{"formula": "CaMgYZn(110)", "sg": "F4̄3m", "case": "t_film = 7.8 Å", "xc": "MS1", "work function [eV]": 3.34}
{"formula": "LiHFeAsO5", "sg": "P-1", "case": "Pb substituting for Li, 1 in 4", "xc": "r²SCAN", "remark": "not the ground state", "computed widest gap near the Fermi level [eV]": 1.143, "computed gap between filled and empty levels [eV]": 0.000}
{"formula": "Zr₂TiN₂", "sg": "C2/m", "case": "neutral titanium-on-zirconium antisite (TiZr) (4-fold site), 30-atom supercell", "xc": "HSE", "density of states within about 0.4 eV of the Fermi level [states/eV per atom]": 0.318}
{"formula": "Ti₂MnTe₆", "case": "neutral titanium vacancy defect (VTi) in a sheet, 27-atom supercell", "xc": "HLE17", "work function [eV]": 6.00}
{"formula": "Ru₄FeAl₅(110)", "sg": "P4/mmm", "case": "t_film = 6.3 Å", "xc": "PBEsol+DMFT", "largest lasting moment of a d shell in the paramagnet [μB]": 1.905, "largest instantaneous moment of a d shell [μB]": 2.319}
{"formula": "CrAu₈Ag₂", "sg": "P1̄", "xc": "r²SCAN", "remark": "not the ground state", "net moment [μB per atom]": 0.38}
{"formula": "ordered Na₀.₇₅Li₀.₂₅I", "sg": "Cmmm", "case": "neutral sodium vacancy defect (VNa) (site 1 of 2), 32-atom supercell, elemental reference states", "xc": "LDA", "remark": "doubtful: it includes the strain energy of another functional's geometry", "defect formation energy [eV]": 3.61}
{"formula": "TlInBr₃", "sg": "R3", "case": "lead-for-indium substitution (PbIn) (site 2 of 2), 1 out of 6", "xc": "GGA-PBEsol", "substitution energy [eV]": 0.10}